crystal & symmetry & case & theory & volume [Å³ per atom] \\
\hline
beryllium zinc telluride BeZnTe$_2$ & No. 31 & [001] axis strained uniaxially by +2.4% & PET-MAD-S 1.6+D3(BJ) (machine-learned potential) & 25.2 \\
As1 Hg1 La1 O1 & No. 129 & - & SCAN+rVV10 & 20.3 \\
PdAl2 & Fm-3m & +3.6% biaxial strain in the (001) plane & HSE06 hybrid DFT & 17.7 \\
Mn3Co4Ru2Bi3 & Imm2 & - & DFT (PBEsol) & 14.6 \\
hafnium zirconium platinum selenide HfZrPtSe$_6$ & No. 156 & (0001) in-plane biaxial strain of +1% & rVV10 & 25.0 \\
Br2 I4 Na1 Rb2 Rh1 & No. 12 & under 2 GPa pressure & AM05 & 33.3 \\
potassium yttrium telluride KYTe$_2$ & No. 166 & - & r2SCAN meta-GGA & 35.7 \\
SbB3O6 & C2 & - & DFT-LDA & 10.4 \\
Cl1 N3 & No. 36 & under 2 GPa pressure & r2SCAN+D3(BJ) & 14.9 \\
LiScAgGa & I-4m2 & - & r2SCAN-L & 16.6 \\
Ti$_3$Fe$_2$Ni intermetallic & No. 123 & - & HISS & 12.8 \\
Ac1 Ag1 O1 Se1 & No. 129 & - & MACE-MPA-0+D3(BJ) (machine-learned potential) & 20.0 \\